With MACE-MPA-0 (machine-learned potential), we obtain for trigonal rubidium silver telluride RbAg3Te2 (P-3m1, #164) (remark: doubtful: it relaxed to a cell whose proportions differ from the given one's by over 8%) an elastic modulus C44 of 8.83 GPa, a Hill-averaged Poisson ratio of 0.272, a polycrystalline longitudinal sound velocity of 2.034 km/s, a S-wave velocity of the polycrystalline material of 1.139 km/s and an elastic-constant Debye temperature T_D of 112.0 K.
With optB88-vdW, we obtain for orthorhombic Co2CaSiP (Fmm2, #42) a density of states N(E) averaged over approximately E_F ± 0.4 eV of 0.686 states/eV per atom.